At the SevenNet-l3i5 (machine-learned potential) level, NbZn2Si [P4/mmm] (remark: doubtful: it relaxed to a cell whose proportions differ from the given one's by over 8%) shows a bulk modulus of 145 GPa. At the r2SCAN level, Ni2WCu [P4/mmm] shows a bulk modulus of 225 GPa. According to PBEsol, LaAlO3 [R-3] has a lowest optical phonon at the zone centre (negative if imaginary) of 132.1 cm⁻¹, a mean electronic relative permittivity of 4.464, a long-wavelength refractive index (mean over directions) of 2.113 and a birefringence (extraordinary less ordinary index) of -0.041. In experiments on LaAlO3 (R-3c), the refractive index is 2 (single crystal, at 611 nm). In experiments on LaAlO3 (phase not stated), the electronic permittivity is 4. According to SevenNet-l3i5+D3(BJ) (machine-learned potential), Li2NaAuO [P4/mmm] (remark: without LO-TO splitting) has a highest zone-center phonon of 517 cm-1. At the HSE06 level, AlInGa2S4Se2 [P1] (+1.6% [010] uniaxial strain) shows a longest distance from Se to its first shell of neighbours of 2.503 Å and a mean transverse strain of -0.331 %. At the HSE06 level, Sc2InAlGa2N6 [Pm] shows a calculated band gap of 2.42 eV. At the HSE06 level, BaH2CdO2Cl2 [P3m1] shows a density of 4.036 g/cm³, a mean distance to the nearest neighbour of 1.800 Å, a lattice constant a of 4.088 Å, a lattice constant c of 10.08 Å and a mean distance from the Ba site to its 3 nearest neighbours of 2.529 Å. At the GFN1-xTB (tight binding) level, GeSi3 [Pmma] (+1% uniaxial strain along [100]) shows a volume of 22.6 Å³/atom. According to PBEsol+D3(BJ), Ca3MgC6 [Pm] has a calculated band gap of 1.11 eV. According to Hartree-Fock, Sr2Mg4BiSb3 [Amm2] has a highest zone-centre vibration of the computed cell of 308.4 cm⁻¹. According to PET-MAD-S 1.6 (machine-learned potential), Zn2SnTe2Se2 [P2] has a formation energy of -0.51 eV/atom. At the PBEsol level, Hg3S2Te [R3m] shows a bulk modulus of 51 GPa. At the r2SCAN+D3(BJ)-ATM level, K2LiAlH6 [Fm-3m] (+1.6% biaxial strain in the (001) plane) shows an energy relative to the unstrained cell of 1.066 meV/atom and a mean in-plane stress, positive in tension of 0.902 GPa. According to r2SCAN, Zr4Si3GeTe2Se2 [Fmm2] has a density of 6.103 g/cm³, a mean distance to the nearest neighbour of 2.739 Å, a lattice constant a of 7.295 Å, a lattice constant b of 7.297 Å, a lattice constant c of 19.11 Å and a mean distance from Si to its 8 nearest neighbours of 2.699 Å. According to PBEsol+DMFT, Sr2CuZnO4 [P4/mmm] has a largest lasting moment of a d shell in the paramagnet of 0.536 μB, a largest instantaneous moment of a d shell of 0.882 μB and a mass enhancement of the quasiparticles of 3.738. According to SevenNet-l3i5 (machine-learned potential), antiperovskite Sr3PbO [Pm-3m] has a formation energy of -1.45 eV/atom. At the PBEsol level, K2RbBiF6 [R3] shows a volume of 20.8 Å³/atom. At the PBEsol level, MnHgS2 [Pmc2_1] (remark: not the ground state) shows a density of states within about 0.2 eV of the Fermi level of 0.053 states/eV per atom, a spin polarisation near the Fermi level of 16.19 % and a largest spin moment on one atom of 4.180 μB. According to LDA, TiWSe2Te2 [P3m1] has a density of states within about 0.2 eV of the Fermi level of 0.369 states/eV per atom. According to TASK, VGe2 [I4/mmm] (+3.6% shear strain between [001] and [110]) has a density of states within about 0.2 eV of the Fermi level of 0.388 states/eV per atom and a mean Fermi velocity of 5.424 10⁵ m/s. According to MACE-MPA-0 (machine-learned potential), Cs2PdCl6 [Fm-3m] has a volume of 33.7 Å³/atom. At the LDA level, LiYPdSi [F-43m] shows a hole mass (harmonic mean over directions) of 0.288 m_e. At the r2SCAN level, Ga2AlBSb4 [P3m1] (-1% (0001) biaxial strain) shows a lowest optical phonon at the zone centre (negative if imaginary) of 39.66 cm⁻¹. At the vdW-DF-cx level, InCu5Sn2 [Amm2] (remark: doubtful: it includes the strain energy of another functional's geometry) shows a formation energy of 0.13 eV/atom.